Calculated properties

Task: estimate the r2SCAN+U result for Na3LiPu2O6 [C2/m].
Answer: theoretical band gap Eg 1.78 eV